Task: estimate the SevenNet-l3i5 (machine-learned potential) result for trigonal ZrMo3Ga2C2 (No. 156).
Answer: volume 14.3 Å³/atom

Q: What does DFT-LDA give for trigonal TlSnSe3 (No. 162)?
A: The volume is 27.0 Å³/atom.